The (001) surface of Y2Si3O3N4 [P-421m] was studied in r2SCAN, where its surface energy equals 1.88 J/m^2.
Within r2SCAN+rVV10, Au3SbSn2 (10-13) [P6_3/mmc, hexagonal] (remark: perhaps lowered by a distortion) is found to have a surface energy of 0.78 J/m^2.
RuYZr (101) [Pnma, orthorhombic] was studied in PBEsol, where its surface energy equals 1.42 J/m^2.
In7N8Y (11-20) [P3m1, trigonal] was studied in r2SCAN+rVV10, where its surface energy equals 1.67 J/m^2.
The (110) surface of TiNiPb [P-4m2] (no spin) was studied in PBEsol, where its surface energy equals 1.67 J/m^2.
Au2InSb (111) [Pm, monoclinic] was studied in r2SCAN, where its surface energy equals 0.56 J/m^2.
Os5ScZr4 (210) [P4/m, tetragonal] was studied in r2SCAN, where its surface energy equals 2.76 J/m^2.
Within r2SCAN+rVV10, In22O32SnZn (211) [P-42m, tetragonal] (remark: perhaps lowered by a distortion) is found to have a surface energy of 0.79 J/m^2.
Within r2SCAN, the (102) surface of Zn2AuInTe4 [I-4] is found to have a surface energy of 0.26 J/m^2.
Within r2SCAN, Ge2O6Ti (110) [Pnnm, orthorhombic] is found to have a surface energy of 1.22 J/m^2.
AlBe2CuS4 (110) [I-4, tetragonal] was studied in r2SCAN, where its surface energy equals 1.08 J/m^2.
The (01-12) surface of Sc7As5Te2 [R-3m] was studied in PBEsol, where its surface energy equals 0.97 J/m^2.
FNbO (0001) [P6_3mc, hexagonal] was studied in r2SCAN+rVV10 (remark: may be polar), where its surface energy equals 0.36 J/m^2.
Within r2SCAN+rVV10, the (100) surface of magnesium oxide (MgO) is found to have a surface energy of 1.27 J/m^2. In experiments on it, the surface energy is 1.2 J/m² (periclase, single crystal, (100) face, 298 K, cleavage).
CdGeSe4Sn2 (11-20) [R3m, rhombohedral] was studied in r2SCAN, where its surface energy equals 0.28 J/m^2.
Within r2SCAN+rVV10, the (001) surface of CuS2 [Pnnm] is found to have a surface energy of 0.61 J/m^2.